Calculated properties

1T-TaS2, 2D slab, 1 ML; optB88-vdW; density of states within about 0.2 eV of the Fermi level 0.511 states/eV per atom
Co3Ge2 [P-6m2], (11-20)-oriented surface, d_slab = 7.7 Å; PBE; density of states within about 0.2 eV of the Fermi level 1.023 states/eV per atom; spin polarisation near the Fermi level -33.72 %; largest spin moment on one atom 0.954 μB